Computed values

crystal, space group, case, theory, surface energy [J/m²]
LiMg₃Rh₂ intermetallic, "Fd3̄m, #227", (100) surface, DFT-r2SCAN, 1.27